Simulation summary

SrCo4O8 (C2/m) | r2SCAN+U | formation energy: -1.45 eV per atom
Ba2Cu2CoO2S2 (I4/mmm) | r2SCAN | formation energy: -1.54 eV per atom